Calculated properties

Task: estimate the r²SCAN result for interstitial N at the metastable form of the coincidence interface of NiAl(110) with N-terminated wurtzite AlN(000-1) (one solute atom per 0.93 nm², matched at 8:11 surface cells, rotated by 12.4°, AlN strained by 3.7% and -2.7%) (remark: not checked against measurements; an idealized interface, with no sites tried inside the AlN; the clean interface may be only metastable; the conductor would break within itself first; the fracture surfaces are metastable).
Answer: free surface segregation energy, bulk NiAl interstitial site → NiAl fracture surface (negative when surface-bound) -2.21 eV

Task: estimate the r²SCAN result for interstitial C at the coincidence interface of NiAl(110) with O-terminated α-quartz SiO2(0001) (one solute atom per 1.74 nm², matched at 15:8 surface cells, rotated by 30°, SiO2 strained by 2.9% and 0.8%) (remark: not checked against measurements; an idealized interface, with no sites tried inside the SiO2; the partner has distorted; the conductor would break within itself first; the fracture surfaces are metastable; the bare oxygen-rich face may have a lower form).
Answer: free surface segregation energy, bulk NiAl interstitial site → NiAl fracture surface (negative when surface-bound) -2.68 eV

Task: estimate the r²SCAN result for interstitial H at the coincidence interface of NiAl(110) with Ru(0001) (one solute atom per 0.93 nm², matched at 8:15 surface cells, rotated by 30°, Ru strained by -0.2% and -2.2%) (remark: not checked against measurements; an idealized interface, with no sites tried inside the Ru; the conductor would break within itself first).
Answer: free-surface segregation energy from an interstitial site in bulk NiAl (negative if bound) (solute on the Ru fracture surface) -1.36 eV

Q: What does r²SCAN give for interstitial O at the coincidence interface of NiAl(110) with Ta-terminated WC-type TaN(0001) (one solute atom per 1.51 nm², matched at 13:20 surface cells, rotated by 16.1°, TaN strained by 1.5% and -0.6%) (remark: not checked against measurements; an idealized interface, with no sites tried inside the TaN; the host has moments that may be an artifact; the conductor would break within itself first)?
A: The energy to move a solute from an interstitial site in bulk NiAl to the TaN fracture surface (negative if bound) is -5.17 eV.